formula  space group  case  functional  result
Sr$_{2}$CaLaIr  P4/mmm  -  r2SCAN  ⟨ε$_{2}$^inter⟩ (λ = 800–2500 nm) 27.3; spectrally averaged (700–1350 nm) volume-normalised absorption of a small nanosphere in water 8.8 μm² per μm³; spectrally averaged (400–700 nm) volume-normalised absorption of a small nanosphere in water 32.0 μm² per μm³
AgGa$_{3}$  R$\bar{3}$m  (10$\bar{1}$1)-oriented surface  r2SCAN  E$_{vac}$ − E$_{F}$ 4.23 eV
Pd2Pb5Te2  R-3m  (10-17) surface  r2SCAN+rVV10  E$_{vac}$ − E$_{F}$ 4.19 eV
TaVO$_{5}$  Pnma  -  r2SCAN+U+rVV10  shear elastic modulus 45 GPa; Young's modulus 120 GPa